Simulation summary

orthorhombic SrSc2O4 in Pnma by DFT (r2SCAN) -> mass per unit volume 4.60 g/cc, E_hull (compound itself excluded from the hull) -42 meV/atom, atomization energy per atom 6.68 eV atom⁻¹; vs measured: density 4.59 g/cm³
rhombohedral V2O3 by r²SCAN+rVV10 -> mass per unit volume 5.07 g/cc, atomization energy per atom 6.39 eV atom⁻¹, density of states at the Fermi level 0.478 per eV per atom; vs measured: density 4.87 g/cm³ (corundum, given as specific gravity), cohesive energy 6.2 eV per atom (heat of atomization of crystalline solid)
orthorhombic BaCO3 in Pnma by DFT (r2SCAN) -> mass per unit volume 4.29 g/cc, E_hull (compound itself excluded from the hull) -390 meV/atom, atomization energy per atom 6.06 eV atom⁻¹; vs measured: density 4.3 g/cm³ (synthetic)
cubic Mg6NiO8 in Fm-3m by DFT (r2SCAN) -> mass per unit volume 3.82 g/cc, E_hull (compound itself excluded from the hull) -39 meV/atom, atomization energy per atom 5.11 eV atom⁻¹
monoclinic La28Pd11Ge in Cm by DFT (r2SCAN) -> mass per unit volume 6.88 g/cc, E_hull (compound itself excluded from the hull) 5 meV/atom, atomization energy per atom 4.52 eV atom⁻¹, density of states at the Fermi level 1.04 per eV per atom
hexagonal Ce2Co12Ge7 in P-6 by DFT (r2SCAN) -> mass per unit volume 8.66 g/cc, E_hull (compound itself excluded from the hull) 90 meV/atom, atomization energy per atom 4.57 eV atom⁻¹, density of states at the Fermi level 0.71 per eV per atom
hexagonal SrPt3Cu2 in P6/mmm by DFT (r2SCAN) -> mass per unit volume 12.72 g/cc, E_hull (compound itself excluded from the hull) -21 meV/atom, atomization energy per atom 5.02 eV atom⁻¹, density of states at the Fermi level 0.45 per eV per atom
hexagonal Hf2Se in P6_3/mmc by DFT (r2SCAN) -> mass per unit volume 11.56 g/cc, E_hull (compound itself excluded from the hull) -43 meV/atom, atomization energy per atom 6.02 eV atom⁻¹, density of states at the Fermi level 0.35 per eV per atom
monoclinic TaV2Te6 in C2/m by r²SCAN+rVV10 -> mass per unit volume 7.36 g/cc, E_hull (compound itself excluded from the hull) 59 meV/atom, atomization energy per atom 4.14 eV atom⁻¹, density of states at the Fermi level 0.37 per eV per atom
rhombohedral Sc16Ge15NbO56 in R-3m by DFT (r2SCAN) -> mass per unit volume 5.19 g/cc, E_hull (compound itself excluded from the hull) 24 meV/atom, atomization energy per atom 6.06 eV atom⁻¹
monoclinic Li5Ni2Fe5O12 in Cm by r²SCAN+U -> mass per unit volume 4.83 g/cc, E_hull (compound itself excluded from the hull) 10 meV/atom
cubic YPaRh2 in Fm-3m by DFT (r2SCAN) -> mass per unit volume 10.80 g/cc, E_hull (compound itself excluded from the hull) 251 meV/atom, atomization energy per atom 6.01 eV atom⁻¹, density of states at the Fermi level 1.30 per eV per atom
G-phase Ta6Co16Si7 by DFT (r2SCAN) -> mass per unit volume 10.74 g/cc, E_hull (compound itself excluded from the hull) -30 meV/atom, atomization energy per atom 5.86 eV atom⁻¹, density of states at the Fermi level 0.70 per eV per atom
monoclinic ScZr5N4 in C2/m by DFT (r2SCAN) -> mass per unit volume 6.38 g/cc, E_hull (compound itself excluded from the hull) 66 meV/atom, atomization energy per atom 6.77 eV atom⁻¹, density of states at the Fermi level 0.39 per eV per atom
cubic BaSrMgWO6 in F-43m by DFT (r2SCAN) -> mass per unit volume 6.82 g/cc, E_hull (compound itself excluded from the hull) 11 meV/atom, atomization energy per atom 6.06 eV atom⁻¹
orthorhombic Y3Pt2Ge3 in Cmcm by DFT (r2SCAN) -> mass per unit volume 8.89 g/cc, E_hull (compound itself excluded from the hull) -6 meV/atom, atomization energy per atom 5.60 eV atom⁻¹, density of states at the Fermi level 0.24 per eV per atom
columbite-type SnO2 by DFT (r2SCAN) -> mass per unit volume 7.03 g/cc, E_hull (compound itself excluded from the hull) 17 meV/atom, atomization energy per atom 4.83 eV atom⁻¹; vs measured: SnO2 (P42/mnm): cohesive energy 4.76 eV per atom (heats of formation); SnO2 (cassiterite, P42/mnm): density 6.9 g/cm³ (specific gravity)
NASICON-type PbTi4(PO4)6 by r²SCAN+rVV10 -> mass per unit volume 3.59 g/cc, E_hull (compound itself excluded from the hull) -12 meV/atom, atomization energy per atom 5.96 eV atom⁻¹
triclinic BaLa17Sc6O36 in P1 by DFT (r2SCAN) -> mass per unit volume 5.56 g/cc, E_hull (compound itself excluded from the hull) 70 meV/atom, atomization energy per atom 6.89 eV atom⁻¹, density of states at the Fermi level 0.30 per eV per atom
Nb3Te4Se2 in C2/m by r²SCAN+rVV10 -> mass per unit volume 6.95 g/cc, E_hull (compound itself excluded from the hull) 16 meV/atom, atomization energy per atom 4.66 eV atom⁻¹, density of states at the Fermi level 0.31 per eV per atom
cubic Co4Al3Si in Im-3m by DFT (r2SCAN) -> mass per unit volume 6.44 g/cc, E_hull (compound itself excluded from the hull) 6 meV/atom, atomization energy per atom 4.82 eV atom⁻¹, density of states at the Fermi level 0.24 per eV per atom
rhombohedral Mn5Ni8Sn3 in R-3m by r²SCAN+rVV10 -> mass per unit volume 8.65 g/cc, E_hull (compound itself excluded from the hull) 16 meV/atom, atomization energy per atom 4.44 eV atom⁻¹, density of states at the Fermi level 0.55 per eV per atom
tetragonal Th2Zr3Si4 in P4_12_12 by DFT (r2SCAN) -> mass per unit volume 7.42 g/cc, E_hull (compound itself excluded from the hull) -46 meV/atom, atomization energy per atom 6.20 eV atom⁻¹, density of states at the Fermi level 0.62 per eV per atom
V72CrGe23N24 in Fmm2 by DFT (r2SCAN) -> mass per unit volume 6.73 g/cc, E_hull (compound itself excluded from the hull) 21 meV/atom, atomization energy per atom 5.33 eV atom⁻¹, density of states at the Fermi level 0.61 per eV per atom
monoclinic Au3SnP7 in P2_1/m by r²SCAN+rVV10 -> mass per unit volume 7.28 g/cc, E_hull (compound itself excluded from the hull) -14 meV/atom, atomization energy per atom 3.74 eV atom⁻¹
tetragonal LaVO4 by DFT (r2SCAN) -> mass per unit volume 4.62 g/cc, atomization energy per atom 6.61 eV atom⁻¹
orthorhombic LiMg3(PO4)(P2O7) in Pnma by DFT (r2SCAN) -> mass per unit volume 2.92 g/cc, E_hull (compound itself excluded from the hull) 0 meV/atom, atomization energy per atom 5.45 eV atom⁻¹
alpha-Si3N4 by DFT (r2SCAN) -> mass per unit volume 3.19 g/cc, E_hull (compound itself excluded from the hull) -497 meV/atom, atomization energy per atom 6.02 eV atom⁻¹; vs measured: density 3.2 g/cm³ (α, 300 K), cohesive energy 3993.2 kJ/mol (α)
Ba6Sc2Al4O15 in Cc by DFT (r2SCAN) -> mass per unit volume 5.29 g/cc, E_hull (compound itself excluded from the hull) 90 meV/atom, atomization energy per atom 6.09 eV atom⁻¹
monoclinic TlSbCl4 in P2_1/c by r²SCAN+rVV10 -> mass per unit volume 4.61 g/cc, E_hull (compound itself excluded from the hull) 6 meV/atom, atomization energy per atom 2.86 eV atom⁻¹
thortveitite-type Cd2As2O7 by DFT (r2SCAN) -> mass per unit volume 5.34 g/cc, E_hull (compound itself excluded from the hull) 7 meV/atom, atomization energy per atom 3.94 eV atom⁻¹
NaCl-type SnSe by DFT (r2SCAN) -> mass per unit volume 6.03 g/cc, atomization energy per atom 3.30 eV atom⁻¹, density of states at the Fermi level 0.013 per eV per atom; vs measured: SnSe (Pnma): cohesive energy 619 kJ/mol (heats of formation); SnSe (orthorhombic distorted rock salt, Pnma): density 6.18 g/cm³ (300 K)